N₂H₄ adsorbed on H-terminated Si(110), with one H on each top Si atom, adsorbed as the whole molecule, 0.80 per square nanometre / rev-vdW-DF2//r2SCAN+rVV10 (remark: not checked against measurements) / electronic adsorption energy ΔE_ads, exothermic negative -0.25 eV